First-principles data

Q: What does r2SCAN+rVV10 give for the reaction O-SiH2I* + NH2 → O-SiHI* + NH3 (hydrogen abstraction by a radical; following O-H* + SiH2I2 → O-SiH2I* + HI; the grafted Si is bonded to one O of the surface) on α-cristobalite SiO2(101) with a single-silanol surface concentration of 4.9 × 10¹⁴ cm⁻² (slab area 1.63 nm² per cell) (remark: no other adsorption site was searched)?
A: The ZPE correction to the pre-reaction adsorption energy is 0.09 eV.

Q: What does r2SCAN+rVV10 give for the etch step (*Si)2(*SiF)Si• + CCl4(g) → (*Si)2(*SiF)SiCl + CCl3(g) (the dangling bond taking Cl from CCl4) on (2×1)-reconstructed Si(100) carrying one F on every dimer atom (1.18 nm^2 surface supercell)?
A: The ZPE correction to the adsorption energy before reaction is 0.01 eV and the ZPE correction to the reaction energy (separated reactants → separated products) is -0.01 eV.

Q: What does r2SCAN+rVV10 give for the etch step (*N)2(*NH)Si(NH2) + HF(g) → (*N)2(*NH)SiF + NH3(g) (HF replacing NH2, with a neighbouring group of the surface as the proton's relay) on amorphous Si3N4 with NH2 and NH surface densities of 4.3 and 4.3 nm⁻² (reaction site: Si, initial bonds to N: 1.71, 1.71, 1.81 and 1.85 Å, bond broken: 1.71 Å, cell area: 1.16 nm²) (remark: one patch of a glass that a learned potential made; one site of one small amorphous model; the surface is metastable, as it has a lower form)?
A: The zero-point energy correction to the adsorption energy prior to reaction is 0.08 eV.

Q: What does r2SCAN+rVV10 give for the reaction Cl(g) + H* → HCl(g) (abstraction by a radical) at a surface Si atom at a step's edge on hydrogen-terminated 4H-SiC (000-1) with bilayer-height steps (periodic surface cell, 2.62 nm²) (remark: a carrier lies partly on the slab's underside; the surface has already gained unpaired spins)?
A: The ZPE correction to the adsorption energy of the unreacted adsorbed state is -0.08 eV.

Task: estimate the r2SCAN+rVV10 result for the reaction Al(CH3)3(g) → Al(CH3)2* + CH3* (dissociative adsorption; Al(CH3)2 goes to the N atom and CH3 to the Ga atom) at two bonded surface atoms (bare Ga and bare N) on clean (11-20) surface of GaN (periodic surface cell, 1.14 nm²).
Answer: ZPE correction to the adsorption energy of the unreacted adsorbed state 0.09 eV

Q: What does r2SCAN+rVV10 give for the reaction SiH4(g) + Cl* → H* + SiH3Cl(g) (exchange with a surface group; the two bonds swap partners) at a surface Ge atom next to Ge on Cl-covered Si(001)-2×1 (periodic surface cell, 2.36 nm²)?
A: The ZPE correction to the adsorption energy of the unreacted adsorbed state is 0.03 eV.

Task: estimate the r2SCAN+rVV10 result for the etch step HBr(g) → Br (held as an anion, near the surface but with no covalent bond to it) + H (on 1 O) (HBr splitting its H-Br bond, starting over Hf and O) on amorphous HfO2 slab with an areal density of 6.7 OH per nm² (1.19 nm^2 surface supercell) (remark: one patch of a glass that a learned potential made).
Answer: ZPE correction to the adsorption energy before reaction 0.04 eV and zero-point contribution to the reaction energy, referenced to the separated reactants and taken to the product 0.14 eV

Task: estimate the r2SCAN+rVV10 result for the reaction N2(g) → N2* (addition to dangling bonds; one N atom bonds to each site) at an atom of a step's edge and the lower terrace's nearest (bare Si and bare C) on bilayer-stepped 4H-SiC(000-1), otherwise H-saturated (periodic surface cell, 2.62 nm²) (remark: one of the step's bonds has already formed).
Answer: ZPE correction to the adsorption energy of the unreacted adsorbed state 0.07 eV

Task: estimate the r2SCAN+rVV10 result for the ligand transfer O* + CCl4 → O-CCl3* + Cl*, which hands Cl to a top Mg atom (originally bonded to 5 O) on clean (100) surface of MgO (1.41 nm^2 surface supercell).
Answer: ZPE correction to the adsorption energy before reaction 0.01 eV

Q: What does r2SCAN+rVV10 give for the etch step *TiCl3 + HCl(g) → *TiCl3-Cl + H (on 1 O) (HCl splitting its H-Cl bond; once the site has reacted with 3 HCl) on bare TiO2 anatase (101) (1.16 nm^2 surface supercell)?
A: The ZPE correction to the adsorption energy before reaction is 0.04 eV.

Q: What does r2SCAN+rVV10 give for the reaction Ru(dmbd)(CO)3 → Ru(dmbd)(CO)2* + CO* (dissociative adsorption; dmbd = 2,3-dimethylbutadiene) on clean Rh(111) (periodic surface cell, 0.99 nm²) (remark: r2SCAN+rVV10's magnetism here may be an artefact)?
A: The ZPE correction to the adsorption energy of the unreacted adsorbed state is -0.02 eV and the ΔE_ZPE of the product state, referenced to the separated reactants is -0.04 eV.

Task: estimate the r2SCAN+rVV10 result for the reaction O-H* + In(acac)3 → O-In(acac)2* + Hacac (first ligand exchange) on OH-covered bixbyite In2O3(111), bridging OH site density 3.4 per nm² (periodic surface cell, 1.78 nm²).
Answer: ZPE correction to the adsorption energy of the unreacted adsorbed state 0.04 eV and ZPE correction to the reaction energy, separated reactants → separated products 0.02 eV